Calculated properties

compound, space group, case, theory, remark, result
In on Hf's site near the interface of amorphous HfO2 on amorphous In3GaZn2O8, -, "2.1 Å into the amorphous HfO2 from interface 2, at a site bonded to 7 O", HISS, one site in one model; shallow levels aren't counted, lowest-formation-energy charge state with the Fermi level at the valence band edge of amorphous In₃GaZn₂O₈ 1 e; thermodynamically stable charge state for E_F at the a-In₃GaZn₂O₈ CBM -1 e
Si (elemental silicon), No. 227, "positive (interstitial-type) Frank partial with an Pt interstitial, Burgers vector 1/3⟨111⟩, line along ⟨110⟩, fault plane (111), core structure: 5/7 ring, with every atom fourfold, one defect per 15.4 Å of line", r2SCAN meta-GGA, this method missed its lab check, "E_b to the dislocation (q = 0, E_b > 0 attractive) 1.91 eV"
NbN (niobium(III) nitride), No. 187, "vacancy-mediated migration of Sn, at a N lattice site with a paired N vacancy, rich limits bounded by the pure elements or by spontaneously forming vacancies, no competing compounds included", PBEsol on r2SCAN geometries, the same calculation in r2SCAN missed its lab check; an upper bound; diffusion in real samples may be far faster, Q with thermal equilibrium vacancies (Nb-rich limit) 5.13 eV; Q with thermal equilibrium vacancies (N-rich limit) 7.79 eV
gaseous Si(nPr), -, name: propylsilicon, binary-encounter-Bethe (BEB) theory on G0W0 levels//ωB97X-D3(BJ), not checked against measurements, ⟨σ_ion v⟩ for Maxwellian electrons at kT_e = 2 eV 9.7e-16 m³/s; ⟨σ_ion v⟩ for Maxwellian electrons at kT_e = 3 eV 5.3e-15 m³/s; ⟨σ_ion v⟩ for Maxwellian electrons at kT_e = 5 eV 2.6e-14 m³/s; ⟨σ_ion v⟩ for Maxwellian electrons at kT_e = 10 eV 1.1e-13 m³/s
an O vacancy with added H and OH near the interface of SiO2 on the polar faces of 4H-SiC, -, "0.7 Å into the amorphous SiO2 from interface 2, the C face, (000-1), of 4H-SiC against SiO2", HSE06 hybrid DFT, one site in one model; shallow levels aren't counted; a lower structure may be missing; its depth differs with its charge, thermodynamically stable charge state over the entire 4H-SiC band gap 0.00 e
P21/c ZrO₂ with 3.12% of the cations replaced by Al and 3.12% by V, -, "relaxed lattice parameters and positions (zero stress), one Zr₃₀AlVO₆₄ SQS, no configurational averaging", r2SCAN+rVV10, -, angle between the a and c axes of the monoclinic cell (β) 98.9 deg; unit-cell volume per cation site 34.87 Å3
"WCl₆ + CH₃SH → W(CH₃S)Cl₅ + HCl TS (protolysis, gas phase)", -, singlet PES, ωB97X-V, -, W-Cl distance (breaking bond) 2.94 angstrom; breaking-bond W-Cl MBO 0.46; H-S distance (breaking bond) 1.70 angstrom; breaking-bond H-S MBO 0.37; length of the forming W–S bond 2.55 angstrom; MBO of the forming W–S bond 0.83
CHOH on (110)-oriented tetragonal MoSi₂ with a mixed Mo/Si terminating layer, -, -, rev-vdW-DF2, -, "d(C_ads–Si_surf), shortest 1.96 angstrom; d(C_ads–Mo_surf), shortest 2.68 angstrom; d(O_ads–Mo_surf), shortest 2.27 angstrom; C–H bond distance in the adsorbate 1.10 angstrom; C–O bond distance in the adsorbate 1.50 angstrom; O–H bond distance in the adsorbate 0.98 angstrom"
amorphous InGaZnO4 with 6.9 OH per nm², -, "C atom (in C12H29N3Ta; bonded to N and 3 C) of the adsorbed product of the step O-H* + Ta(NtBu)(NEt2)3 → O-Ta(NtBu)(NEt2)2* + HNEt2, coverage 0.86 per nm²", r2SCAN on r2SCAN+rVV10 geometries, "one small patch, and a learned potential made the glass; the surface is metastable, as it has a lower form; the product may have lower forms", "C Bader charge (ground state) 0.48 e; Bader charge on C in the core-hole state, including the charge of the hole -0.66 e; screening electrons gained by the adsorbate with the core hole (Bader count, which overstates charge transfer) 0.16"
H₂* → 2 H* on Cp-precovered Ir(111) (2.5 Cp/nm²), -, in-plane cell area 1.61 nm², r2SCAN+rVV10//rev-vdW-DF2, the same calculation in rev-vdW-DF2 missed its lab check on clean surfaces' barriers; the saddle is mainly another motion than the bond's breaking; the clean surface's cell may differ in width; the clean surface's value is doubtful, "coverage-induced shift of the transition-state energy from its clean-surface value, both relative to the gas phase 0.07 eV"
intermediate in the gas-phase ligand metathesis TiHBr₃ + BH₃ → TiH₂Br₂ + BH₂Br, -, "singlet state, old and new bonds both present", PBE0-D3(BJ)//ωB97X-D3(BJ), not checked against measurements, ΔH(298 K) relative to separated reactants -107.9 kJ mol⁻¹
amorphous In-Ga-Zn oxide (In:Ga:Zn = 2:1:3), -, "Zn atom (bonded to 4 O; 3.60 Å from the defect) at an O vacancy (charge +2; the missing O was bonded to 1 Ga and 3 Zn; nearest metals Zn at 2.2 Å, Ga at 2.2 Å, Zn at 2.2 Å, Zn at 2.6 Å and Ga at 3.2 Å)", r2SCAN meta-GGA, such values missed their lab check; a learned potential made the glass; includes a lasting rearrangement of the glass, C_Q(⁶⁷Zn) 17.1 MHz; quadrupole asymmetry parameter η 0.86
wurtzite GaN, P63mc, "Sn on Ga's site next to a vacancy of Ga, charge 0, spin 1, about Cs symmetry, nucleus: Ga with 4 N at 1.88 to 1.97 Å, 3.86 Å from the atom with the most spin", r2SCAN on HSE06 geometries, the isotropic part lacks core polarization; in a test radical the isotropic part was over 25% off the all-electron value, ⁶⁹Ga isotropic hyperfine coupling -10.1 MHz; dipolar hyperfine coupling T(⁶⁹Ga) (A∥ = A_iso + 2T) 0.16 MHz
IrO₂ (iridium(IV) oxide), No. 136, "Cᵢ diffusion, in its equilibrium configuration C kicks out a host O atom and occupies its site", r2SCAN meta-GGA, not checked against measurements, E_m along [001] (no ZPE) 1.74 eV; ZPE-corrected diffusion barrier along [001] 1.71 eV
BN, F-43m, "interstitial N, net spin 2 μB at charge +1 and 1 μB at charge 0", HSE06 hybrid DFT, -, charge-state transition level (+1/0) referenced to the VBM 1.76 eV; charge-state transition level (+1/0) under the CBM 4.03 eV
amorphous indium-zinc oxide (1:1 In:Zn), -, "Zn atom (bonded to 5 O; 3.34 Å from the defect) at interstitial H (charge -1; as a hydroxyl; nearest metals Zn at 2.3 Å, Zn at 2.5 Å, In at 2.8 Å, Zn at 3.3 Å and In at 3.3 Å)", LAK on r2SCAN geometries, "such values missed their lab check; a learned potential made the glass; it may ionize in a larger cell; metals trap two of the electrons, and in HSE06 such forms are almost never as stable as charge +1", C_Q(⁶⁷Zn) 19.6 MHz